Computed values

DFT (r2SCAN) gives orthorhombic ordered HgTe0.25S0.75 (space group Pmn21) a calculated density of 7.56 g/cm³, an energy above the convex hull of competing phases of 38 meV atom⁻¹ and a cohesive energy of 1.81 eV/atom.

DFT (r2SCAN) gives tetragonal Mn2LuGe2 (space group I4/mmm) a calculated density of 8.28 g/cm³, an energy above the convex hull of competing phases of -18 meV atom⁻¹, a cohesive energy of 4.21 eV/atom and a density of states at the Fermi level of 0.62 per eV per atom.

DFT (r2SCAN) predicts that monoclinic ordered Ba0.2Sr0.8O (space group C2/m) has a calculated density of 5.24 g/cm³, an energy above the convex hull of competing phases of 17 meV atom⁻¹ and a cohesive energy of 5.26 eV/atom.

DFT (r2SCAN) predicts that Pd6SnSbTe (space group I4mm) has a calculated density of 9.89 g/cm³, an energy above the convex hull of competing phases of 32 meV atom⁻¹, a cohesive energy of 4.06 eV/atom and a density of states at the Fermi level of 0.30 per eV per atom.

r2SCAN+rVV10 gives ZrTeSe (space group P21/m) a calculated density of 5.71 g/cm³, an energy above the convex hull of competing phases of 9 meV atom⁻¹ and a cohesive energy of 5.03 eV/atom.

DFT (r2SCAN) predicts that trigonal Ir3Ti2Li (space group P-3m1) has a calculated density of 13.50 g/cm³, an energy above the convex hull of competing phases of -54 meV atom⁻¹, a cohesive energy of 6.26 eV/atom and a density of states at the Fermi level of 0.09 per eV per atom.

DFT (r2SCAN) gives Ag2Au2Zn (space group C2/c) a calculated density of 13.40 g/cm³, an energy above the convex hull of competing phases of 34 meV atom⁻¹, a cohesive energy of 2.91 eV/atom and a density of states at the Fermi level of 0.27 per eV per atom.

DFT (r2SCAN) predicts that Dy2Fe14Al3 (space group R-3m) has a calculated density of 7.37 g/cm³, an energy above the convex hull of competing phases of 86 meV atom⁻¹ and a density of states at the Fermi level of 0.85 per eV per atom.

rev-vdW-DF2 gives SiSe (space group Cmc21) a calculated density of 3.66 g/cm³ and an energy above the convex hull of competing phases of 37 meV atom⁻¹.

DFT (r2SCAN) gives tetragonal Al3BaSi (space group I4mm) a calculated density of 3.64 g/cm³, an energy above the convex hull of competing phases of 48 meV atom⁻¹, a cohesive energy of 3.77 eV/atom and a density of states at the Fermi level of 0.31 per eV per atom.

DFT (r2SCAN) gives orthorhombic SnGa16Co47 (space group Fmm2) a calculated density of 8.93 g/cm³, an energy above the convex hull of competing phases of 22 meV atom⁻¹, a cohesive energy of 4.30 eV/atom and a density of states at the Fermi level of 0.66 per eV per atom.

r2SCAN+U gives La3FeO6 (space group Cmc21) a calculated density of 5.94 g/cm³ and an energy above the convex hull of competing phases of 10 meV atom⁻¹.

DFT (r2SCAN) predicts that Fe2Co3Ga (space group P-3m1) has a calculated density of 8.69 g/cm³, an energy above the convex hull of competing phases of 6 meV atom⁻¹, a cohesive energy of 4.62 eV/atom and a density of states at the Fermi level of 0.19 per eV per atom.

r2SCANh predicts that cubic Sr16Ge15NbO48 (space group Fm-3m) has a calculated density of 6.26 g/cm³ and an energy above the convex hull of competing phases of 79 meV atom⁻¹.

DFT (r2SCAN) predicts that monoclinic Cu3NaSb2 (space group C2/m) has a calculated density of 6.28 g/cm³, an energy above the convex hull of competing phases of 41 meV atom⁻¹, a cohesive energy of 3.09 eV/atom and a density of states at the Fermi level of 0.28 per eV per atom.

r2SCAN+rVV10 predicts that monoclinic Sn2Ba3S7 (space group P21/c) has a calculated density of 4.20 g/cm³, an energy above the convex hull of competing phases of 9 meV atom⁻¹ and a cohesive energy of 4.49 eV/atom. Measurements on it find a density of 4.12 g/cm³ (monoclinic, directly measured density).